DFT results

When wurtzite GaN with Be on 25% of the cation sites and Hf on 25% of the cation sites (stress-free, one quasi-random Ga24Be12Hf12N48 cell) is calculated with HSE06 (remark: this method missed its lab check), the calculated band-gap energy (counting any defect levels) is 3.34 eV.
When polar orthorhombic (Pca21) Hf0.5Zr0.5O2 with La on 12.5% of the cation sites and F on 6.25% of the anion sites (stress-free, one quasi-random Hf14Zr14La4O60F4 cell, uniform polarization reversal with oxygen crossing the cation planes, through Pbcm) is calculated with LDA (remark: not checked against measurements), the ferroelectric switching energy barrier is 148.3 meV per formula unit, the ΔE between final and initial polarization states, E_final − E_initial, with dopants kept on their original sites is 18.6 meV per formula unit and the half the switched polarization along c is 68.1 μC cm⁻².